Computed values

* ZnNi<sub>2</sub>IrB (P4/mmm): PET-OMat-S (machine-learned potential) formation energy -0.2 eV/atom
* ordered CdGe<sub>0.5</sub>Si<sub>0.5</sub>Sb<sub>2</sub> (I-4): r2SCAN formation energy 0.0 eV/atom
* BiCuNa<sub>2</sub> (Cmcm): HSE06 formation energy -0.3 eV/atom
* AuAgRb<sub>2</sub>Te<sub>2</sub> (P-6m2): optB88-vdW formation energy -0.7 eV/atom
* Cu<sub>2</sub>NbTi (P4/mmm): PET-OMAD-S (machine-learned potential) formation energy 0.0 eV/atom
* Li2ZnSiS2Te2 (C2): r2SCAN formation energy -0.9 eV/atom
* LaAu4Sb (F-43m): PET-OMat-S (machine-learned potential) formation energy -0.5 eV/atom
* Ag<sub>2</sub>MgTe<sub>2</sub> (P-3m1): r2SCAN formation energy -0.4 eV/atom
* La<sub>6</sub>SbPSe<sub>4</sub> (C2/m): r2SCAN+D4 (remark: doubtful: it includes the strain energy of another functional's geometry) formation energy -2.1 eV/atom
* ordered In<sub>0.5</sub>Al<sub>0.25</sub>Ga<sub>0.25</sub>Se (P1): HSE06 formation energy -0.7 eV/atom
* InSc<sub>2</sub>Zn (Pmmm): WC formation energy -0.5 eV/atom
* Ge3S2SeTe3 (R3): r2SCAN+rVV10 formation energy 0.0 eV/atom